{"formula": "Mo2Mn2ZnAl2B2", "sg": "Cmmm", "xc": "r2SCAN", "density [g/cm³]": 6.61, "energy above competing phases [meV/atom]": 52, "cohesive energy [eV/atom]": 4.65, "states at Fermi level [per eV per atom]": 0.24}
{"formula": "Sr₇Ga₂₀O₃₄Cl₆", "sg": "R3̄, no. 148", "xc": "r2SCAN", "density [g/cm³]": 4.90, "energy above competing phases [meV/atom]": 36, "cohesive energy [eV/atom]": 4.90}
{"formula": "HfTaMoFe₆", "sg": "I4₁md, no. 109", "xc": "r2SCAN", "density [g/cm³]": 10.68, "energy above competing phases [meV/atom]": 73, "cohesive energy [eV/atom]": 5.39, "states at Fermi level [per eV per atom]": 0.67}
{"formula": "Cu₃VO₆", "sg": "P1̄, no. 2", "xc": "r2SCAN", "density [g/cm³]": 5.02, "energy above competing phases [meV/atom]": 33, "cohesive energy [eV/atom]": 4.66}
{"formula": "YNbPd₂Se₅", "sg": "P2₁/c, no. 14", "xc": "r2SCAN+rVV10", "density [g/cm³]": 6.68, "energy above competing phases [meV/atom]": 74, "cohesive energy [eV/atom]": 4.74, "states at Fermi level [per eV per atom]": 0.22}
{"formula": "InNbF₈", "sg": "P1, no. 1", "xc": "r2SCAN+rVV10", "density [g/cm³]": 4.08, "energy above competing phases [meV/atom]": 36, "cohesive energy [eV/atom]": 4.77}
{"formula": "TiSe₂", "sg": "Fd3̄m, no. 227", "xc": "r2SCAN+rVV10", "density [g/cm³]": 5.16, "energy above competing phases [meV/atom]": 20, "cohesive energy [eV/atom]": 4.72, "states at Fermi level [per eV per atom]": 0.05, "observed": "TiSe2 (P-3m1): cohesive energy 4.49 eV per atom (heats of formation); TiSe2 (hexagonal, P-3m1): density 5.26 g/cm³"}
{"formula": "CrAl2", "sg": "I4/mmm", "xc": "r2SCAN", "density [g/cm³]": 4.16, "cohesive energy [eV/atom]": 3.69, "states at Fermi level [per eV per atom]": 0.204}
{"formula": "ScGaO₂", "sg": "P2₁/c, no. 14", "xc": "r2SCAN", "density [g/cm³]": 4.68, "energy above competing phases [meV/atom]": 85, "cohesive energy [eV/atom]": 5.91, "states at Fermi level [per eV per atom]": 0.05}
{"formula": "PbZr₃O₂", "sg": "P6₃/mmc, no. 194", "xc": "r2SCAN+rVV10", "density [g/cm³]": 7.66, "energy above competing phases [meV/atom]": 247, "cohesive energy [eV/atom]": 6.33, "states at Fermi level [per eV per atom]": 0.49}
{"formula": "Ba₂Ga₂Se₅", "sg": "C2/c, no. 15", "xc": "r2SCAN", "density [g/cm³]": 4.99, "cohesive energy [eV/atom]": 4.01}
{"formula": "ScMgNi₅", "sg": "R3̄m, no. 166", "xc": "r2SCAN", "density [g/cm³]": 6.70, "energy above competing phases [meV/atom]": 17, "cohesive energy [eV/atom]": 4.45, "states at Fermi level [per eV per atom]": 0.83}
{"formula": "Cu3Au-type PdAu₃", "xc": "r2SCAN", "density [g/cm³]": 17.21, "energy above competing phases [meV/atom]": 7, "cohesive energy [eV/atom]": 3.68, "states at Fermi level [per eV per atom]": 0.32}
{"formula": "PtSiSb₂", "sg": "P2₁/c, no. 14", "xc": "r2SCAN+rVV10", "density [g/cm³]": 8.42, "energy above competing phases [meV/atom]": 61, "cohesive energy [eV/atom]": 4.47, "states at Fermi level [per eV per atom]": 0.00}
{"formula": "LiMnN", "sg": "P4/nmm, no. 129", "xc": "r2SCAN", "density [g/cm³]": 4.13, "cohesive energy [eV/atom]": 3.74}
{"formula": "CoPt₂Te₄", "sg": "P3̄m1, no. 164", "xc": "r2SCAN+rVV10", "density [g/cm³]": 9.47, "energy above competing phases [meV/atom]": 137, "cohesive energy [eV/atom]": 4.12, "states at Fermi level [per eV per atom]": 0.56}
{"formula": "MoO", "sg": "P1̄, no. 2", "xc": "r2SCAN", "density [g/cm³]": 7.71, "energy above competing phases [meV/atom]": 68, "cohesive energy [eV/atom]": 5.75, "states at Fermi level [per eV per atom]": 0.27}
{"formula": "Co₂V₂O₇", "sg": "Fdd2, no. 43", "xc": "r2SCAN+U", "density [g/cm³]": 3.87, "energy above competing phases [meV/atom]": 21}
{"formula": "CoAg₆Sn", "sg": "R3̄m, no. 166", "xc": "r2SCAN", "density [g/cm³]": 9.84, "energy above competing phases [meV/atom]": 158, "cohesive energy [eV/atom]": 2.99, "states at Fermi level [per eV per atom]": 0.32}
{"formula": "Sn₂GeAs₄", "sg": "P4̄2₁m, no. 113", "case": "spin-unpolarized", "xc": "r2SCAN+rVV10", "density [g/cm³]": 6.08, "cohesive energy [eV/atom]": 3.34, "states at Fermi level [per eV per atom]": 0.183}
{"formula": "Cr₂ZrGeS₆", "sg": "Fdd2, no. 43", "xc": "r2SCAN+rVV10", "density [g/cm³]": 3.87, "energy above competing phases [meV/atom]": 55, "cohesive energy [eV/atom]": 4.67}
{"formula": "GeS₂", "sg": "Cc, no. 9", "xc": "r2SCAN+rVV10", "density [g/cm³]": 3.07, "cohesive energy [eV/atom]": 3.60, "observed": "GeS2 (orthorhombic, Fdd2): density 2.94 g/cm³ (287 K); GeS2 (phase not stated): cohesive energy 3.63 eV per atom (heats of formation)"}
{"formula": "Mn3O4", "sg": "Pbcm", "xc": "r2SCAN+U", "density [g/cm³]": 5.32, "energy above competing phases [meV/atom]": 42, "observed": "Mn3O4 (I41/amd): density 4.82 g/cm³"}
{"formula": "Ba₂NiPdO₅", "sg": "P1̄, no. 2", "xc": "r2SCAN+U", "density [g/cm³]": 6.21, "energy above competing phases [meV/atom]": 46}
{"formula": "In₂SnO₄", "sg": "Pbca, no. 61", "xc": "r2SCAN+rVV10", "density [g/cm³]": 6.64, "energy above competing phases [meV/atom]": 49, "cohesive energy [eV/atom]": 4.61}
{"formula": "Ge₂NbO₆", "sg": "C2/c, no. 15", "xc": "r2SCAN", "density [g/cm³]": 5.69, "energy above competing phases [meV/atom]": 54, "cohesive energy [eV/atom]": 5.60}
{"formula": "Cu₃Ti₂TaO₈", "sg": "C2, no. 5", "xc": "r2SCAN", "density [g/cm³]": 5.57, "energy above competing phases [meV/atom]": 121, "cohesive energy [eV/atom]": 5.94}
{"formula": "W₃In", "sg": "P2₁/m, no. 11", "xc": "r2SCAN", "density [g/cm³]": 14.91, "energy above competing phases [meV/atom]": 31, "cohesive energy [eV/atom]": 6.54, "states at Fermi level [per eV per atom]": 0.41}
{"formula": "Er(OH)Se", "sg": "Pnma", "xc": "r2SCAN+rVV10", "density [g/cm³]": 7.03, "energy above competing phases [meV/atom]": -21}
{"formula": "FeO(OH)", "sg": "R3m, no. 160", "xc": "r2SCAN+U", "density [g/cm³]": 3.93, "energy above competing phases [meV/atom]": 50, "observed": "FeO(OH) (goethite, Pnma): density 4.28 g/cm³ (specific gravity)"}
{"formula": "CuHfSnO₅", "sg": "P1, no. 1", "xc": "r2SCAN+rVV10", "density [g/cm³]": 7.83, "energy above competing phases [meV/atom]": 46, "cohesive energy [eV/atom]": 5.90}
{"formula": "NaLiCuOF₂", "sg": "P1, no. 1", "xc": "r2SCAN", "density [g/cm³]": 3.99, "energy above competing phases [meV/atom]": 60, "cohesive energy [eV/atom]": 4.10}